| Crystal | Space group | System | Functional | Result |
|---|---|---|---|---|
| ReB2-type ruthenium diboride | - | - | DFT (LDA) | density of states within about 0.2 eV of the Fermi energy 0.384 states/eV per atom |
| (100) Ga3Sr2 surface | Fdd2, No. 43 | 7.8 Å film | DFT-r2SCAN | density of states within about 0.2 eV of the Fermi energy 0.578 states/eV per atom |
| (11-20) Cu2YMg2Ge2 surface | R-3m, No. 166 | 10.5 Å film | DFT-PBEsol | density of states within about 0.2 eV of the Fermi energy 0.325 states/eV per atom |
| IrRuSc2 | - | (110)-cut slab, about 9 Å thick, with Ag for the outermost Ir | DFT-HSE06 | density of states within about 0.2 eV of the Fermi energy 0.456 states/eV per atom |
| Ba2IrO4 | I4/mmm | (001) surface, 19.8 Å film | DFT-PBEsol | density of states within about 0.2 eV of the Fermi energy 0.519 states/eV per atom |
| TaPd2 | Immm | (010) surface, 9.6 Å film | DFT-r2SCAN | density of states within about 0.2 eV of the Fermi energy 0.713 states/eV per atom |
| (100) Co2Ti2Y surface | I4/mmm, No. 139 | 4.1 Å film | DFT-r2SCAN | density of states within about 0.2 eV of the Fermi energy 0.831 states/eV per atom |
| (110) neptunium monoselenide surface | Fm-3m, No. 225 | 8.0 Å film | DFT-r2SCAN | density of states within about 0.2 eV of the Fermi energy 0.669 states/eV per atom; spin polarisation in the vicinity of the Fermi level 56.46 %; maximum local spin moment 4.259 μ_B |